Simulation summary

compound & case & method & remark & result \\
\hline
Mn substituting for Sc at the coincidence interface of Al3Sc(111) with Ta-terminated WC-type TaN(0001) & one solute atom per 0.87 nm², matched at 1:4 surface cells, rotated by 0°, TaN strained by -1.6% and -1.6% & RPBE & the same calculation in r2SCAN missed its lab check; an idealized interface, with no sites tried inside the TaN; the conductor would break within itself first & solute-induced change in the work of separation per solute atom in the Rice-Wang model, solute on the Al$_{3}$Sc side after fracture (negative = embrittling) 0.11 eV \\
molybdenum at the coincidence-lattice interface of iridium (111) with the nitrogen-terminated (111) face of TiN & 1 solute per 1.02 nm², 16:13 surface unit cell match, twist angle 13.9°, TiN strain 0.8% and 0.8% & r2SCAN & this method missed its lab check; an idealized interface, with no sites tried inside the TiN & change in Griffith work of interfacial separation per solute atom (Rice-Wang, negative if embrittling), solute on the iridium fracture surface -0.18 eV; segregation-induced change in ideal work of fracture per unit area, solute ending up on the Ir fracture surface -0.03 J m-2 \\
substitutional Co on an W site at the coincidence interface between tetragonal WSi$_{2}$(110) and Si-terminated cubic 3C-SiC(111) & 1 solute per 0.71 nm², 4:9 surface unit cell match, twist angle 0.2°, SiC strain -1.7% and -2.5% & r2SCAN & this method missed its lab check; an idealized interface, with no sites tried inside the SiC; includes a transfer of charge that parted faces wouldn't have & solute-induced change in the work of separation per solute atom in the Rice-Wang model, solute on the SiC side after fracture (negative = embrittling) 1.81 eV; solute-induced change in the work of separation per unit area, with the solute left on the SiC fracture surface 0.41 J m-2 \\
substitutional Ag on Cu sites at the (112)[1$\bar{1}$0] symmetric tilt grain boundary of θ-phase CuAl$_{2}$ & solute coverage of one atom per 0.83 nm² & PBEsol & not checked against measurements; the fracture surfaces are metastable & Rice-Wang change in cleavage work per impurity atom (negative when embrittling), impurity left in place on cleavage -0.25 eV \\
Mg segregated to the coincidence interface between Cu(111) and Al-terminated wurtzite AlN(0001) & 1 solute per 0.72 nm², 13:9 surface unit cell match, twist angle 13.9°, AlN strain -2.2% and -2.2% & r2SCAN & this method missed its lab check; an idealized interface, with no sites tried inside the AlN; the conductor would break within itself first; includes a transfer of charge that parted faces wouldn't have & solute-induced change in the work of separation per solute atom in the Rice-Wang model, solute on the AlN side after fracture (negative = embrittling) 0.21 eV; solute-induced change in the work of separation per unit area, with the solute left on the AlN fracture surface 0.05 J m-2 \\
In at the coincidence interface of Rh(111) with Ti-terminated TiN(111) & one solute atom per 1.00 nm², matched at 16:13 surface cells, rotated by 13.9°, TiN strained by -0.4% and -0.4% & RPBE & the same calculation in r2SCAN missed its lab check; an idealized interface, with no sites tried inside the TiN; the conductor would break within itself first & change in Griffith work of interfacial separation per solute atom (Rice-Wang, negative if embrittling), solute on the rhodium fracture surface -1.08 eV \\
Pt at the Σ19 (116)[1$\bar{1}$0] symmetric tilt grain boundary in bcc Mo & solute coverage of one atom per 0.61 nm² & RPBE & only its sign in r2SCAN was checked against measurements & Rice-Wang change in cleavage work per impurity atom (negative when embrittling), impurity left in place on cleavage -0.28 eV \\
interfacial Ta at coincident Cu(111)/3C-SiC($\bar{1}$$\bar{1}$$\bar{1}$) (C-terminated) & 1 solute per 0.72 nm², 13:9 surface unit cell match, twist angle 13.9°, SiC strain -1.4% and -1.4% & PBEsol & the same calculation in r2SCAN missed its lab check; an idealized interface, with no sites tried inside the SiC & change in Griffith work of interfacial separation per solute atom (Rice-Wang, negative if embrittling), solute on the copper fracture surface 1.43 eV \\
Si-site Cu at the commensurate WSi$_{2}$(110)/TaN(0001) heterointerface, with tetragonal WSi$_{2}$ and Ta-terminated TaN of WC type & 1 solute per 0.71 nm², 4:9 surface unit cell match, twist angle 0.2°, TaN strain 3.1% and 2.3% & PBEsol & the same calculation in r2SCAN missed its lab check; an idealized interface, with no sites tried inside the TaN; the conductor would break within itself first & solute-induced change in the work of separation per solute atom in the Rice-Wang model, solute on the WSi$_{2}$ side after fracture (negative = embrittling) 0.20 eV \\
cobalt substituting for aluminum at the Σ7 (321)[$\bar{1}$11] symmetric tilt grain boundary in CsCl-type NiAl & solute coverage of one atom per 0.92 nm² & RPBE & not checked against measurements & Rice-Wang change in cleavage work per impurity atom (negative when embrittling), impurity left in place on cleavage 0.44 eV \\
W dopant at the fcc-Cu Σ17[001](410) STGB & solute coverage of one atom per 0.79 nm² & RPBE & only its sign in r2SCAN was checked against measurements & Rice-Wang change in cleavage work per impurity atom (negative when embrittling), impurity left in place on cleavage 1.40 eV \\
Cu on Sc sites at the coincidence-matched interface of Si-terminated 3C-SiC(111) with Al$_{3}$Sc(111) & 1 solute per 1.16 nm², 4:13 surface unit cell match, twist angle 13.9°, SiC strain 4.1% and 4.1% & r2SCAN & this method missed its lab check; an idealized interface, with no sites tried inside the SiC; the conductor would break within itself first; includes a transfer of charge that parted faces wouldn't have & solute-induced change in the work of separation per solute atom in the Rice-Wang model, solute on the SiC side after fracture (negative = embrittling) 1.95 eV; solute-induced change in the work of separation per unit area, with the solute left on the SiC fracture surface 0.27 J m-2 \\